Computed values

- delafossite LaCuO2 (R-3m), W substituting for Cu, 1 in 8: PBEsol (remark: doubtful: differences from other cells or methods may come from unequal k-meshes, smearings or other settings) largest spin moment on one atom 0.409 μB